Calculated properties

We ran r2SCAN on F_O in amorphous In-Ga-Zn-O (In:Ga:Zn = 2:1:2) (charge: +1, species: fluoride, F neighbors: In 2.06 Å, In 2.15 Å) (remark: a learned potential made the glass) and found that its largest harmonic vibrational wavenumber with only the defect atoms free to move is 496 cm⁻¹ and its Bader charge on that F atom is -0.79 e.